Calculated properties

DFT-LDA gives UCuSb [P63/mmc] a spin polarisation in the vicinity of the Fermi level of 23.66 % and a max. atomic spin moment m_s of 1.705 μB.

PET-OMat-S (machine-learned potential) predicts that monoclinic RhCo6 [C2/m] (+1.5% equibiaxial strain in (001)) has a total energy per atom referenced to zero strain of 5.432 meV atom⁻¹ and an average in-plane stress (σ_xx + σ_yy)/2 (tensile > 0) of 5.053 GPa.